Simulation summary

Ba2Sr2Ag4Sb3As (Cm) by PBEsol (remark: doubtful: it relaxed to a cell whose proportions differ from the given one's by over 8%) -> enthalpy of mixing ΔH_mix from the P-3m1 end members BaSrAg2Sb2 and BaSrAg2As2 8.246 meV per atom